Formula  Space group  System  Functional  Remark  Vibrational energy ħω of He in the fixed host (lowest of three modes) [meV]  Vibrational energy ħω of He in the fixed host (middle of three modes) [meV]  Vibrational energy ħω of He in the fixed host (highest of three modes) [meV]
dinickel silicide  Pnma  one He atom captured by the Si monovacancy, He adjacent to 10 Ni  DFT (r2SCAN)  -  51  55  57
Pd  Fm-3m  interstitial He, most stable site, He next to 6 Pd  DFT (r2SCAN)  run without spin, though r2SCAN would give the crystal moments  57  57  57